HSE06 predicts that interstitial H near the SiO2/Si0.75Ge0.25(110) interface, with Si0.75Ge0.25 strained to match Si (0.4 Å into the amorphous SiO2 from interface 1, bonded to 1 Si at charge +1, bonded to 1 Si at charge -1) (remark: one site in one model; shallow levels aren't counted; its rebonding leaves an atom further out short of a bond) has a thermodynamically stable charge state for E_F at the Si0.75Ge0.25 valence band maximum of 1 e and a q (E_F at Si0.75Ge0.25 CBM) of -1 e.